First-principles data

(0 0 1)-oriented monoclinic HfO₄Ti surface [P2₁], 15.1 Å thick film
functional: PBEsol
⟨dNN⟩: 1.976 Å
film thickness (nucleus to nucleus): 14.38 Å
shortest interatomic distance: 1.891 Å

(0 1 0)-oriented orthorhombic GeNi surface, 3.5 Å thick film
functional: PBE
⟨dNN⟩: 2.388 Å
film thickness (nucleus to nucleus): 2.639 Å
shortest interatomic distance: 2.388 Å

(1 0 0)-oriented tetragonal Mg₅S₃Te₂ surface [I-4m2], 6.4 Å thick film
functional: PBE
⟨dNN⟩: 2.519 Å
film thickness (nucleus to nucleus): 5.005 Å
shortest interatomic distance: 2.412 Å

(10-10)-oriented trigonal C₃NbTa₂ surface [P-3m1], 8.2 Å thick film
functional: PBE
⟨dNN⟩: 2.090 Å
film thickness (nucleus to nucleus): 7.016 Å
shortest interatomic distance: 2.007 Å

(1 0 0)-oriented monoclinic CoGeNiSi surface [P2₁], 9.1 Å thick film
functional: PBE
⟨dNN⟩: 2.342 Å
film thickness (nucleus to nucleus): 7.908 Å
shortest interatomic distance: 2.291 Å

monoclinic HfS₄Sn [C2/m], 2D sheet, 3L
functional: PBE+D3(BJ)
⟨dNN⟩: 2.548 Å
z_max − z_min of the atomic positions: 14.60 Å
mean interlayer d-spacing: 5.828 Å

(0 0 1)-oriented orthorhombic MoSi₆W₂ surface [C222], 13.2 Å thick film
functional: PBEsol
⟨dNN⟩: 2.502 Å
film thickness (nucleus to nucleus): 11.10 Å
shortest interatomic distance: 2.432 Å

(11-20)-oriented rhombohedral AsF₆Rb surface [R-3], 3.9 Å thick film
functional: PBE
⟨dNN⟩: 1.921 Å
film thickness (nucleus to nucleus): 2.510 Å
shortest interatomic distance: 1.772 Å

(0001)-oriented hcp Ru surface [P6₃/mmc], 12.7 Å thick film
functional: PBEsol
⟨dNN⟩: 2.584 Å
film thickness (nucleus to nucleus): 10.46 Å
shortest interatomic distance: 2.560 Å

(1 0 0)-oriented orthorhombic AlAs₃In₂ surface [Imm2], 6.3 Å thick film
functional: PBEsol
⟨dNN⟩: 2.518 Å
film thickness (nucleus to nucleus): 4.777 Å
shortest interatomic distance: 2.433 Å

(1 1 0)-oriented tetragonal CHfN₂Ti₂ surface [I4/mmm], 6.6 Å thick film
functional: PBE
⟨dNN⟩: 2.104 Å
film thickness (nucleus to nucleus): 4.616 Å
shortest interatomic distance: 2.009 Å

(0 0 1)-oriented ullmannite-type PdSbTe surface, 10.0 Å thick film
functional: PBE
⟨dNN⟩: 2.685 Å
film thickness (nucleus to nucleus): 8.188 Å
shortest interatomic distance: 2.650 Å